r²SCAN gives Ca2Y3Sn4 in P21/c a minimum Sn–Sn interatomic distance of 3.01 Å, a distance between the nearest yttrium and tin atoms of 3.07 Å and a distance between the nearest calcium and tin atoms of 3.28 Å.